DFT results

1. Si(111) with one F on each top Si atom, etch step (*Si)3Si• + IF5(g) → (*Si)3SiF + IF4(g) (the dangling bond taking F from IF5), simulation cell with a 1.15 nm² cross-section parallel to the surface: r2SCAN+rVV10 (remark: not checked against measurements) reactant adsorption energy before reaction (negative means binding) -0.39 eV, net reaction energy including product desorption, relative to the separated reactants -1.68 eV, E(adsorbed products) − E(separated reactants) -1.75 eV, E_des of the gaseous product 0.07 eV
2. silylated a-SiO2 (OSiMe3: 2.1 nm⁻², OH: 2.1 nm⁻²), etch step (*O)3Si(OSi(CH3)3) + HF(g) → (*O)3SiF + Si(CH3)3(OH)(g) (HF replacing OSi(CH3)3), scission of the 1.59 Å bond at the Si with starting Si-O bonds of 1.59, 1.61, 1.65 and 1.65 Å, in-plane cell area 1.45 nm²: r2SCAN+rVV10 (remark: not checked against measurements; one patch of a glass that a learned potential made; one site of one small amorphous model) E_ads of the reactant (negative if bound) -0.50 eV, energy of the separated products relative to the separated reactants 0.10 eV, final-state energy relative to the separated reactants (products still adsorbed) -0.43 eV, desorption energy of the gas-phase product 0.53 eV